Formula & Space group & Theory & Bulk modulus B_0 [GPa] \\
\hline
K4BaU3O12 & Im-3m & r²SCAN & 100 \\